DFT results

AlAuCd₂S₄ (I4̄2m) by r2SCAN => density 5.20 g/cm³, energy above competing phases 70 meV/atom, cohesive energy 3.39 eV/atom
Y5N3F4 (C2/m) by r²SCAN+D4 => density 5.48 g/cm³, energy above competing phases 95 meV/atom, states at Fermi level 0.09 per eV per atom
SnMg₃Ba₂Sb₃ (P3̄m1) by r2SCAN => density 4.64 g/cm³, energy above competing phases 0 meV/atom, cohesive energy 3.15 eV/atom, states at Fermi level 0.01 per eV per atom
InCd (Cmcm) by r2SCAN => density 7.83 g/cm³, cohesive energy 1.73 eV/atom, states at Fermi level 0.37 per eV per atom